{"formula": "monoclinic hafnia", "sg": "P21/c", "case": "substitutional barium on the hafnium site (Ba_Hf), charge -1, spin 1/2, about C1 symmetry, nucleus: Ba with 8 O at 2.38 to 3.27 Å, part of the defect, 4.43 Å from the atom with the most spin", "xc": "DD-PBE0 on HSE06 geometries", "remark": "this charge is never the stable one", "¹³⁷Ba quadrupole coupling constant CQ [MHz]": -118, "∫(ρ↑ − ρ↓) dV over the atom's Voronoi cell [electrons]": 0.023}